Calculated properties

Q: What does HSE06 give for Cu2CdSnSeTe3 (Cm) (-3% uniaxial strain along [010]) (remark: doubtful)?
A: The calculated lowest direct bandgap is 0.645 eV.

Q: What does LDA give for InAlBAs3 (P3m1)?
A: The mean density of states in a window of roughly ±0.2 eV centred on E_F is 0.049 states/eV per atom, the G_H is 39.11 GPa, the Young's modulus E in the Hill approximation is 100.2 GPa, the elastic stiffness constant C11 is 118.6 GPa, the elastic stiffness constant C12 is 46.87 GPa and the elastic stiffness constant C13 is 44.47 GPa.

Task: estimate the PBEsol result for GaAl6BN8 (F-43m) (under 1.5 GPa pressure).
Answer: volume per atom 10 Å^3/atom

Q: What does r²SCAN give for the titanium niobium germanide TiNbGe (I4/mmm)?
A: The crystal density is 6.968 g cm⁻³, the nearest-neighbor distance averaged over all atoms is 2.626 Å, the length of lattice vector a is 3.774 Å, the lattice parameter c is 14.29 Å and the average Nb-site bond length (8 nearest neighbors) is 2.726 Å.

Task: estimate the LDA result for the barium arsenide BaAs (P-6m2) (remark: without LO-TO splitting).
Answer: highest optical phonon frequency at Γ 192 cm^-1

Task: estimate the HISS+SOC result for the francium potassium iodide FrK3I4 (Cmmm).
Answer: calculated band gap E_g 4.7 eV

Task: estimate the r²SCAN result for In2GaAsBi2 (Cm).
Answer: average Bi-site bond length (6 nearest neighbors) 3.121 Å

Task: estimate the MACE-MPA-0 (machine-learned potential) result for KLu2NbO6 (C2/m).
Answer: E_form -3.2 eV atom⁻¹

Task: estimate the PET-OMAD-S+D3(BJ) (machine-learned potential) result for In6TeS5 (Cm).
Answer: B_0 32 GPa

Task: estimate the TASK result for Mg6SiO8 (Fm-3m).
Answer: orientationally averaged effective hole mass (harmonic average) 2.546 m_0

Q: What does AK13 give for the mercury lead chloride HgPbCl6 (R-3) (remark: doubtful)?
A: The orientationally averaged effective hole mass (harmonic average) is 3.138 m_0.

Q: What does PET-OMat-S (machine-learned potential) give for the magnesium nickel oxide MgNiO2 (Pmmm) (uniaxially strained by -1.5% along [001])?
A: The volume per atom is 9 Å^3/atom.